Calculated properties

* KCr3O8 (C2/m, #12), +2% axial strain in the [001] direction: DFT-PBEsol total magnetic moment per atom 0.2 μB/atom
* SrCaFe2O6 (P4/mmm, #123), under biaxial strain of -1.5% in the (100) plane: DFT-PBE total magnetic moment per atom 0.7 μB/atom
* MgFeTe2 (P-4m2): DFT-HSE06 (remark: not the ground state) total magnetic moment per atom 1.0 μB/atom
* PtCo3SiS2 (R-3m): DFT-PBEsol total magnetic moment per atom 0.4 μB/atom